ωB97M-V/C-PCM//B3LYP-D4 predicts that the Si–N scission reaction between F⁻ and a water-solvated silicon nitride cluster (SiF₃-NH₂) (plus 3 explicit H2O, etchant conc. 1 M, proceeding associatively) (remark: this method missed its lab check; the change with temperature is unreliable; ωB97M-V's Si-N barriers are far below those from measured etch rates) has a log10 of the Eyring rate per bond in s⁻¹ (80 °C, 1 mol/L of etchant) of 6.6.

LC-ωPBE-D3(BJ)/SMD//B3LYP-D4 gives the aqueous reaction in which the HO₂⁻ anion oxidizes the silicon–germanium bond of the SiGe model cluster Si(GeH₃)(OH)₂-GeH₃ (additional explicit waters: none, etchant: 1 mol/L, oxidation mechanism: stepwise) (remark: this method missed its lab check; the change with temperature is unreliable; with so few waters the barrier may be far off; ωB97M-V's barriers for Ge and SiGe are far above those from measured etch rates) a log10 of the Eyring rate per bond in s⁻¹ (80 °C, 1 mol/L of etchant) of 7.5.